According to DFT (r2SCAN), the (110) face of Cd7Mg8AgTe16 (P1, #1) has a surface formation energy of 0.28 J m-2.

According to r2SCAN+rVV10, HgSe (P1, #1) (no spin) has a calculated bandgap energy of 0.44 eV. As measured, HgSe (F-43m) has a band gap of 0.0 eV (zero-gap material).

According to hybrid DFT (HSE06), Bi3SbS6 (P21/m) has a calculated Eg (direct) of 1.63 eV.

At the DFT (r2SCAN) level, GaHg2Pt3 (P6/mmm, #191) shows a ρ of 14.89 g/cc, a signed distance to the hull of all other phases (positive above) of 11 meV per atom, a cohesion energy of 3.82 eV per atom and a D(EF) of 0.32 per eV per atom.

At the DFT (r2SCAN) level, Co2Fe3Ca (P6/mmm, #191) shows a bulk modulus K of 117 GPa.

According to DFT (r2SCAN), AuAg7Si2O8 (P1, #1) has an atomic volume of 14.6 Å3/atom.

At the optB88-vdW level, Ta4S (P4/nmm) shows an atomic volume of 17.7 Å3/atom.

At the DFT (r2SCAN) level, a neutral Ta-site vacancy (VTa) in Ta3YN6 (P21/m, #11) shows a change in total cell magnetization due to one vacancy of 0.00 Bohr magnetons.

At the r2SCAN+rVV10 level, the (001) face of La2O2Te (I4/mmm, #139) shows a surface formation energy of 0.88 J m-2.

According to r2SCAN+U+rVV10, TiWSiO12P2 (P-1, #2) has an atomic volume of 13.5 Å3/atom.

According to G0W0 from r2SCAN (with r2SCAN's spin-orbit coupling added), Cd4Ca7Sb4Te5 (P-3m1, #164) has a calculated smallest direct gap from G0W0 with spin-orbit coupling of 1.45 eV and a calculated offset of the smallest direct gap above the band gap in G0W0 with SOC of 0.00 eV.

According to derived from HSE06, and from the study of doping limits (r2SCAN, against HSE06's band edges), Li2AgMg2In3S8 (P-4) has an energy difference between the n-type and p-type doping limits of 1.14 eV.

At the DFT (r2SCAN) level, a H interstitial defect (H_{i}) in GaZn3Co12N3 (R-3m, #166) shows a binding energy of a single interstitial H atom of 0.40 eV, a change in cell volume induced by one extra hydrogen atom of 0.8 Å^3, a Δμ_tot of the cell upon incorporation of a single H atom of -3.14 Bohr magnetons and a decrease in total magnetic moment on adding one H atom of 3.14 Bohr magnetons.

At the DFT (r2SCAN) level, TcTa4Y10LaO28 (P2, #3) shows a maximum local magnetic moment of 2.47 Bohr magnetons, a magnetic polarization J of 0.00 T and a lowest energy among non-FM spin configurations, referenced to FM of -7.3 meV per magnetic atom.

According to r2SCAN+rVV10, Cd3Cu8EuGe4Te4Se12 (Pm, #6) (remark: the magnetic order is undecided) has a magnetic moment per atom of 0.22 μB per atom.

According to r2SCAN+rVV10, B1 CaTe has a bulk modulus K of 42 GPa. Experiment gives it a bulk modulus of 41.8 GPa (rocksalt).

According to DFT (r2SCAN), AlCdSbSe (R3m, #160) has a bulk modulus K of 53 GPa.

At the DFT (r2SCAN) level, Sc2Ba3O6 (I4/mmm, #139) shows an atomic volume of 16.8 Å3/atom.

According to DFT (r2SCAN), NiZr (Pnma, #62) has a shear modulus of 33 GPa and a Young's modulus of 92 GPa.

At the DFT (r2SCAN) level, Tl2Zr4C3 (P-3m1, #164) shows an atomic volume of 17.1 Å3/atom.

At the the study of doping limits (r2SCAN, against HSE06's band edges) level, stannite-type ZnAg2GeSe4 shows an E_pin(p-type) − E_VBM of -0.10 eV and an n-type doping limit below the CBM of 0.07 eV.

At the r2SCAN+rVV10, against HSE06's band edges level, Sb at the Te position (SbTe) in ordered CsIn0.5Al0.5Te2 (C2, #5) shows a depth of the donor charge transition level from the CBM of 1.89 eV, an acceptor charge transition level referenced to the VBM of 1.21 eV, a trap depth of the deepest defect level, relative to the nearest band edge of 1.21 eV, an acceptor PL peak energy of 0.91 eV and a classical carrier capture barrier ΔEb of 0.59 eV.

At the DFT (r2SCAN) level, Ir4Re3 (P63/m, #176) shows a bulk modulus K of 396 GPa.

At the DFT (r2SCAN) level, interstitial H in scheelite-type HfSiO4 (I41/a) shows a binding energy of a single interstitial H atom of -3.54 eV, a change in cell volume induced by one extra hydrogen atom of 2.6 Å^3 and a Δμ_tot of the cell upon incorporation of a single H atom of 1 Bohr magnetons.